r2SCAN predicts that the (104) surface of PrPd2Si2 in I4/mmm has a γ_surf of 1.40 J/m².
r2SCAN predicts that Y2Zn5Si(132) surface in Cmcm, no. 63 has a γ_surf of 1.29 J/m².